Computed values

Li4Zn3 (R-3m, #166), started as C2/m
functional: GGA-PBEsol
remark: without LO-TO splitting
highest optical phonon frequency at Γ: 405 cm^-1

Gd3S2F4 (I4/mmm, #139), +1.5% uniaxial strain along [001]
functional: GGA-PBEsol
remark: doubtful: the average over energy may be far from the value at the Fermi level itself, and can even change the other way
electronic density of states near the Fermi level (within about 0.2 eV): 2.544 states/eV per atom

Zr6RuGa2 (P-62m)
functional: HSE
remark: without LO-TO splitting
highest optical phonon frequency at Γ: 215 cm^-1

MnCo4Pd (P3m1, #156)
functional: GGA-PBEsol
remark: doubtful
electronic density of states near the Fermi level (within about 0.2 eV): 1.136 states/eV per atom
spin polarisation in the vicinity of the Fermi level: -14.60 %
largest local spin magnetic moment μ_spin: 1.674 μ_B